Computed values

Q: What does LAK give for Cs3RbTe4 (space group Pm) (remark: doubtful: it includes the strain energy of another functional's geometry)?
A: The energy relative to the composition-weighted average of CsTe and RbTe in their Pbam forms is 5.003 meV atom⁻¹.